Simulation summary

crystal	symmetry	functional	volume [Å³/atom]
Mn2NiHgO6	R3, #146	r2SCAN+U	11